With r²SCAN, we obtain for VCoCuAl [P4mm] a magnetic moment per atom of 0.43 μB per atom.